Q: What does DFT-r2SCAN give for KHgAuSnTe₄ [No. 5]?
A: The magnetic moment is 0.00 μB per atom.

Q: What does DFT-r2SCAN give for BaSr₃Eu₂Mg₂Si₄O₁₆ [No. 13] (remark: the magnetic order is undecided)?
A: The magnetic moment is 0.50 μB per atom.

Q: What does DFT-HSE06 give for PbSc₂Se₄ [No. 10]?
A: The magnetic moment is 0.00 μB per atom.

Task: estimate the r²SCAN+rVV10 result for rock-salt germanium selenide.
Answer: magnetic moment 0.00 μB per atom